DFT results

Compound & Space group & Theory & Result \\
\hline
SrFeP2O7 & P21/c & r2SCAN+U & mean onsite force constant of the strontium atoms 103 N/m; mean onsite force constant of the iron atoms 168 N/m; mean onsite force constant of the phosphorus atoms 1018 N/m; mean onsite force constant of the oxygen atoms 354 N/m \\
tetragonal BeLi$_2$SiTe$_4$ & I$\bar{4}$, no. 82 & r2SCAN+rVV10 & mean onsite force constant of the lithium atoms 39 N/m; mean onsite force constant of the beryllium atoms 96 N/m; mean onsite force constant of the silicon atoms 190 N/m; mean onsite force constant of the tellurium atoms 111 N/m \\
Ca3AlSb3 & Pnma & r2SCAN+rVV10 & mean onsite force constant of the calcium atoms 63 N/m; mean onsite force constant of the aluminum atoms 104 N/m; mean onsite force constant of the antimony atoms 93 N/m \\
rhombohedral AsLaSeZn & R$\bar{3}$m, no. 166 & r2SCAN+rVV10 & mean onsite force constant of the lanthanum atoms 125 N/m; mean onsite force constant of the zinc atoms 64 N/m; mean onsite force constant of the arsenic atoms 105 N/m; mean onsite force constant of the selenium atoms 93 N/m \\
cubic O$_7$Pt$_2$Sc$_2$ & Fd$\bar{3}$m, no. 227 & DFT (r2SCAN) & mean onsite force constant of the platinum atoms 731 N/m; mean onsite force constant of the scandium atoms 159 N/m; mean onsite force constant of the oxygen atoms 264 N/m \\
rhombohedral AsInO$_3$ & R3m, no. 160 & DFT (r2SCAN) & mean onsite force constant of the indium atoms 258 N/m; mean onsite force constant of the arsenic atoms 385 N/m; mean onsite force constant of the oxygen atoms 219 N/m \\
beta-strontium carbodiimide & R$\bar{3}$m, no. 166 & DFT (r2SCAN) & mean onsite force constant of the strontium atoms 107 N/m; mean onsite force constant of the carbon atoms 854 N/m; mean onsite force constant of the nitrogen atoms 477 N/m \\
Gd2TiO5 & P21/c & DFT (r2SCAN) & mean onsite force constant of the gadolinium atoms 219 N/m; mean onsite force constant of the titanium atoms 556 N/m; mean onsite force constant of the oxygen atoms 192 N/m \\
monoclinic CuC$_4$N$_2$H$_4$Cl$_2$ & C2/m, no. 12 & r2SCAN+rVV10 & mean onsite force constant of the copper atoms 157 N/m; mean onsite force constant of the carbon atoms 823 N/m; mean onsite force constant of the nitrogen atoms 657 N/m; mean onsite force constant of the hydrogen atoms 235 N/m; mean onsite force constant of the chlorine atoms 65 N/m \\
orthorhombic CrMg$_2$N$_4$Sr & Pmn2$_1$, no. 31 & DFT (r2SCAN) & mean onsite force constant of the strontium atoms 131 N/m; mean onsite force constant of the magnesium atoms 156 N/m; mean onsite force constant of the chromium atoms 699 N/m; mean onsite force constant of the nitrogen atoms 253 N/m \\
tetragonal CoF$_6$MnNi & P4$_2$nm, no. 102 & r2SCAN+U & mean onsite force constant of the nickel atoms 228 N/m; mean onsite force constant of the cobalt atoms 205 N/m; mean onsite force constant of the manganese atoms 173 N/m; mean onsite force constant of the fluorine atoms 113 N/m \\
monoclinic KS$_4$SiY & P2$_1$, no. 4 & DFT (r2SCAN) & mean onsite force constant of the potassium atoms 22 N/m; mean onsite force constant of the yttrium atoms 123 N/m; mean onsite force constant of the silicon atoms 326 N/m; mean onsite force constant of the sulfur atoms 141 N/m \\
cubic Pd$_{16}$S$_7$ & I$\bar{4}$3m, no. 217 & DFT (r2SCAN) & mean onsite force constant of the palladium atoms 125 N/m; mean onsite force constant of the sulfur atoms 173 N/m \\
monoclinic CuMgSe$_3$Y & P2$_1$/m, no. 11 & DFT (r2SCAN) & mean onsite force constant of the yttrium atoms 104 N/m; mean onsite force constant of the copper atoms 70 N/m; mean onsite force constant of the magnesium atoms 62 N/m; mean onsite force constant of the selenium atoms 100 N/m \\
tetragonal HfP$_4$S$_{12}$ & I4$_1$/a, no. 88 & DFT (r2SCAN) & mean onsite force constant of the hafnium atoms 173 N/m; mean onsite force constant of the phosphorus atoms 368 N/m; mean onsite force constant of the sulfur atoms 165 N/m \\
ScPd & Pm-3m & DFT (r2SCAN) & mean onsite force constant of the scandium atoms 100 N/m; mean onsite force constant of the palladium atoms 43 N/m \\
tetragonal Ba$_3$O$_5$Sc$_2$Te & P4/mmm, no. 123 & DFT (r2SCAN) & mean onsite force constant of the barium atoms 98 N/m; mean onsite force constant of the scandium atoms 256 N/m; mean onsite force constant of the oxygen atoms 135 N/m; mean onsite force constant of the tellurium atoms 68 N/m \\
orthorhombic O$_7$RuSm$_3$ & Amm2, no. 38 & DFT (r2SCAN) & mean onsite force constant of the samarium atoms 209 N/m; mean onsite force constant of the ruthenium atoms 547 N/m; mean onsite force constant of the oxygen atoms 181 N/m \\
triclinic P$_2$S$_6$V & P1, no. 1 & r2SCAN+rVV10 & mean onsite force constant of the vanadium atoms 167 N/m; mean onsite force constant of the phosphorus atoms 365 N/m; mean onsite force constant of the sulfur atoms 150 N/m \\
rhombohedral KNdTe$_2$ & R$\bar{3}$m, no. 166 & r2SCAN+rVV10 & mean onsite force constant of the potassium atoms 31 N/m; mean onsite force constant of the neodymium atoms 92 N/m; mean onsite force constant of the tellurium atoms 71 N/m \\
hexagonal MoRu$_7$ & P$\bar{6}$m2, no. 187 & DFT (r2SCAN) & mean onsite force constant of the molybdenum atoms 217 N/m; mean onsite force constant of the ruthenium atoms 233 N/m \\
rock-salt neodymium monotelluride & - & r2SCAN+rVV10 & mean onsite force constant of the neodymium atoms 74 N/m; mean onsite force constant of the tellurium atoms 110 N/m \\
FeOCl-type titanium nitride bromide & - & r2SCAN+rVV10 & mean onsite force constant of the titanium atoms 262 N/m; mean onsite force constant of the nitrogen atoms 259 N/m; mean onsite force constant of the bromine atoms 86 N/m \\
orthorhombic CdLi$_2$O$_4$Si & Pmn2$_1$, no. 31 & DFT (r2SCAN) & mean onsite force constant of the lithium atoms 80 N/m; mean onsite force constant of the cadmium atoms 159 N/m; mean onsite force constant of the silicon atoms 714 N/m; mean onsite force constant of the oxygen atoms 274 N/m \\